Computed values

crystal  space group  system  method  result
Lu2Hf2O7 (lutetium hafnium oxide)  C2/m, No. 12  constrained to the La2Hf2O7 lattice  MACE-MPA-0 (machine-learned potential)  lowest zone-centre optic mode frequency (negative when imaginary) 37.76 cm-1
Sc2O2S  P-3m1, No. 164  -  r²SCAN  conduction-band effective mass 0.80 m_0
ordered Sn0.5Ge0.5Se0.5Te0.5  R3m, No. 160  (0001) in-plane biaxial strain of +3%, no out-of-plane cell relaxation  PET-OMAD-S (machine-learned potential)  strain energy 14.44 meV per atom; avg. in-plane stress (+ = tension) 2.740 GPa
BiAgCs2Br6 double perovskite  -  -  HSE  E_f -1.29 eV/atom
Zr2VZn  P4/mmm  on the lattice of Ti2VZn  r²SCAN  ρ(300 K) 56.5 μΩ cm
In4AlPAs4  R3m  -2% uniaxial strain along [11-20]  r²SCAN  strain energy 2.999 meV per atom; σ (uniaxial, tension positive) -1.809 GPa
ordered GaAs0.8Sb0.2  Cm, No. 8  -  PBEsol0  calculated smallest valence-to-conduction band gap at the same k-point 1.522 eV
Sn6SSeTe4  P3m1, No. 156  -  rVV10  E_f -0.37 eV/atom